Calculated properties

| Crystal | Symmetry | Case | Method | Remark | Result |
|---|---|---|---|---|---|
| WSeTe | - | two-dimensional (2D) nanosheet | DFT-r2SCAN | doubtful | electron affinity (EA) 4.08 eV |
| CoIrSi₂ | #31 | - | rSCAN | - | N(E) within ~0.4 eV of E_F 0.366 states/eV per atom |
| monoclinic Cu₂GeS₃ | - | (010) surface plane, 16.7 Å thick | DFT-r2SCAN | doubtful: it includes the strain energy of another functional's geometry | surface energy per unit area 0.49 J/m² |
| Sn₂GeSi | #8 | (010) surface plane, 8.2 Å thick | DFT-PBEsol | doubtful | N(E) within ~0.2 eV of E_F 0.514 states/eV per atom |